cubic diamond (carbon), oxygen-vacancy complex, charge 0, spin 1, about C3v symmetry, nucleus: C with 4 C at 1.54 to 1.55 Å, 2.45 Å from the atom with the most spin, mean of 6 alike by HSE06 hybrid DFT -> ¹³C hyperfine A-tensor eigenvalue closest to zero 12.2 MHz, principal ¹³C hyperfine coupling constant of intermediate magnitude 12.2 MHz, ¹³C hyperfine tensor eigenvalue with the largest absolute value 18.0 MHz, core contribution to A_iso(¹³C) -1.75 MHz
4H-silicon carbide, defect pair of germanium replacing silicon and hydrogen in an interstitial position, 4H polytype, charge 0, spin 1/2, on the quasi-cubic site of Si, about Cs symmetry, nucleus: C with 4 Si at 1.88 to 1.90 Å, 2.3 Å from the atom with the most spin by HSE06 hybrid DFT (remark: this charge is never the stable one) -> ¹³C hyperfine A-tensor eigenvalue closest to zero 12.3 MHz, principal ¹³C hyperfine coupling constant of intermediate magnitude 12.7 MHz, ¹³C hyperfine tensor eigenvalue with the largest absolute value 26.6 MHz, core contribution to A_iso(¹³C) -4.16 MHz
c-silicon, defect pair of aluminum at a substitutional site and carbon in an interstitial position, charge 0, spin 1/2, about C2v symmetry, nucleus: C with 2 Si at 1.82 Å and 1 Al at 1.88 Å, part of the defect and with the most spin by HSE06 hybrid DFT -> ¹³C hyperfine A-tensor eigenvalue closest to zero 5.26 MHz, principal ¹³C hyperfine coupling constant of intermediate magnitude 6.86 MHz, ¹³C hyperfine tensor eigenvalue with the largest absolute value 158 MHz, core contribution to A_iso(¹³C) -60.1 MHz
monoclinic gallium(III) oxide, carbon replacing oxygen, charge +3, spin 1/2, on the O site with 3 Ga at a mean 1.91 Å, about C1 symmetry, nucleus: C with 2 O at 1.37 to 1.40 Å and 1 Ga at 2.01 Å, part of the defect and with the most spin by HSE06 hybrid DFT (remark: this charge is never the stable one) -> ¹³C hyperfine A-tensor eigenvalue closest to zero 55.4 MHz, principal ¹³C hyperfine coupling constant of intermediate magnitude 55.7 MHz, ¹³C hyperfine tensor eigenvalue with the largest absolute value 263 MHz, core contribution to A_iso(¹³C) -79.6 MHz
alpha-aluminum oxide, defect pair of carbon replacing aluminum and a vacant aluminum site, charge -1, spin 1/2, about C1 symmetry, nucleus: C with 3 O at 1.28 to 1.29 Å, part of the defect, 2.88 Å from the atom with the most spin by HSE06 hybrid DFT -> ¹³C hyperfine A-tensor eigenvalue closest to zero -0.69 MHz, principal ¹³C hyperfine coupling constant of intermediate magnitude -0.69 MHz, ¹³C hyperfine tensor eigenvalue with the largest absolute value 1.38 MHz, core contribution to A_iso(¹³C) 0.01 MHz
beta-silicon nitride (P6₃/m, no. 176), carbon replacing silicon, charge -3, spin 1/2, about C1 symmetry, nucleus: C with 2 N at 1.45 Å and 1 Si at 1.94 Å, part of the defect and with the most spin by HSE06 hybrid DFT (remark: this charge is never the stable one) -> ¹³C hyperfine A-tensor eigenvalue closest to zero 125 MHz, principal ¹³C hyperfine coupling constant of intermediate magnitude 126 MHz, ¹³C hyperfine tensor eigenvalue with the largest absolute value 352 MHz, core contribution to A_iso(¹³C) -86.6 MHz
monoclinic HfO2 (P21/c), C on O's site next to interstitial H, charge 0, spin 1/2, on the O site with 3 Hf at a mean 2.08 Å, about C1 symmetry, nucleus: C with 1 H at 1.10 Å and 3 Hf at 2.18 to 2.30 Å, part of the defect and with the most spin by HSE06 hybrid DFT (remark: this charge is never the stable one) -> ¹³C hyperfine A-tensor eigenvalue closest to zero -12.8 MHz, principal ¹³C hyperfine coupling constant of intermediate magnitude -15.1 MHz, ¹³C hyperfine tensor eigenvalue with the largest absolute value 177 MHz, core contribution to A_iso(¹³C) -72.5 MHz
alpha-quartz silicon dioxide (P3₂21, no. 154), defect pair of carbon replacing oxygen and copper in an interstitial position, charge 0, spin 1/2, about C1 symmetry, nucleus: C with 2 Si at 1.76 Å and 1 Cu at 1.82 Å, part of the defect and with the most spin by HSE06 hybrid DFT -> ¹³C hyperfine A-tensor eigenvalue closest to zero 7.53 MHz, principal ¹³C hyperfine coupling constant of intermediate magnitude 10.0 MHz, ¹³C hyperfine tensor eigenvalue with the largest absolute value 188 MHz, core contribution to A_iso(¹³C) -68.2 MHz